{"compound": "diamond cubic Si", "space_group": "Fd-3m", "system": "S on Si's site next to interstitial Ni, net spin 0 μB at charge +2 and 1 μB at charge +1", "method": "HSE06", "remark": "other motions may carry the capture; such barriers missed their lab check, and real ones can be far lower", "Marcus barrier for electron capture in charge state +2 [eV]": 0.74}
{"compound": "monoclinic HfO2", "space_group": "P21/c", "system": "interstitial N, net spin 1 μB at charge +2 and 0 μB at charge +1", "method": "DD-r2SCAN", "remark": "other motions may carry the capture; such barriers missed their lab check, and real ones can be far lower", "Marcus barrier for electron capture in charge state +2 [eV]": 0.53}